DFT results

Task: estimate the r2SCAN+U result for Y16TiMo15O48 (space group P-1).
Answer: volume 12.3 Å³ per atom

Q: What does DFT-r2SCAN give for Ti6Sn2N (titanium tin nitride) (space group P-3m1, No. 164)?
A: The volume is 16.2 Å³ per atom.

Q: What does r2SCAN+rVV10 give for Si2(CN2)N2 (space group C2, No. 5)?
A: The volume is 12.7 Å³ per atom.

Task: estimate the DFT-PBEsol result for PbTe2 (lead telluride) (space group I4/mcm, No. 140).
Answer: volume 32.1 Å³ per atom